Simulation summary

Formula & Space group & System & Method & Remark & Formation enthalpy [eV] \\
\hline
WMoSeSTe2 & P3m1 & V_Mo⁰ (next to 3 Se and 3 Te), relative to the pure elements, supercell of 36 atoms & rev-vdW-DF2 & - & 3.85 \\
FeB-type lanthanum monosilicide & - & V_La⁰, supercell size: 32 atoms, chemical potential limit: Si-rich & r²SCAN+D3(BJ)-ATM & - & 1.51 \\
GeSi5N8 & R-3m & neutral Si vacancy (6-fold site), 28-atom cell, from the pure elements & PBE & doubtful: it includes the strain energy of another functional's geometry & 8.80 \\
dipotassium sodium hexafluoroaluminate & Fm-3m & V_Al⁰, relative to the pure elements, supercell of 40 atoms & PBE+D3 & doubtful: it includes the strain energy of another functional's geometry & 16.87 \\
Zn6S2Se3Te & Pm & V_S⁰ (site 2 of 2), relative to the pure elements, supercell of 24 atoms & LDA & doubtful: it includes the strain energy of another functional's geometry & 4.97 \\
zinc-blende SiGe & F-43m & neutral Ge vacancy, 54-atom cell, Ge-rich & revPBE & doubtful: it includes the strain energy of another functional's geometry & 2.74 \\
tantalum tungsten arsenide TaWAs4 & Cm & As_W⁰, relative to the pure elements, supercell of 36 atoms & LDA & doubtful: it includes the strain energy of another functional's geometry & 1.52 \\
aluminum indium oxide Al3InO6 & R3 & V_O⁰ (4-fold site), relative to the pure elements, supercell of 40 atoms & r²SCAN & - & 5.23 \\